{"compound": "Ba2In3GaO8", "space_group": "R-3m", "method": "hybrid DFT (HSE06)", "remark": "doubtful: it includes the strain energy of another functional's geometry", "formation energy referenced to the Fd-3m phases of BaIn2O4 and BaGa2O4 [meV/atom]": 2.779}
{"compound": "monoclinic O5Ti2V", "space_group": "No. 15", "system": "neutral missing O atom (next to 3 Ti and 1 V), supercell size: 32 atoms", "method": "r2SCAN+D3(BJ)", "computed HOMO-LUMO gap [eV]": 0.000}
{"compound": "Ti5CN4", "space_group": "I4/mmm", "system": "neutral N vacancy (site 2 of 2), 50-atom cell", "method": "HISS", "DOS within ~0.4 eV of E_F [states/eV per atom]": 0.297}
{"compound": "hexagonal Ge2HfRh3", "space_group": "No. 194", "system": "neutral native Rh interstitial, supercell size: 36 atoms", "method": "hybrid DFT (HSE06)", "DOS within ~0.4 eV of E_F [states/eV per atom]": 0.261}
{"compound": "tetragonal Hf2OZr2", "space_group": "No. 123", "method": "DFT-PBEsol", "DOS within ~0.4 eV of E_F [states/eV per atom]": 0.795}
{"compound": "rhombohedral AsIn4P3", "space_group": "No. 160", "system": "(11-20) slab, t_film = 8.4 Å", "method": "DFT-PBEsol", "VBM depth below vacuum [eV]": 5.16}
{"compound": "monoclinic Pd5Se", "space_group": "No. 12", "system": "(100) slab, t_film = 3.8 Å", "method": "hybrid DFT (HSE06)", "computed bandgap [eV]": 0.00}
{"compound": "tetragonal CdS2Zn", "space_group": "No. 115", "system": "neutral native S interstitial, 32-atom host supercell, chemical potentials taken from the elemental phases", "method": "MACE-MPA-0 (machine-learned potential)", "E_f [eV]": 1.66}
{"compound": "orthorhombic As2Cr", "space_group": "No. 36", "system": "(110) slab, t_film = 8.8 Å", "method": "r2SCAN+rVV10", "maximum site-projected spin moment [Bohr magnetons]": 3.186}
{"compound": "hexagonal GeMnPt", "space_group": "No. 187", "method": "MACE-MPA-0 (machine-learned potential)", "softest optical mode frequency at q = 0 (negative if unstable) [1/cm]": 70.24}
{"compound": "rhombohedral AsBa2Pt6Si", "space_group": "No. 166", "method": "MACE-MPA-0 (machine-learned potential)", "softest optical mode frequency at q = 0 (negative if unstable) [1/cm]": 42.19}
{"compound": "CuIn2PSe2", "space_group": "I-4m2", "system": "(100) surface, 4.1 Å film", "method": "hybrid DFT (HSE06)", "computed bandgap [eV]": 1.43}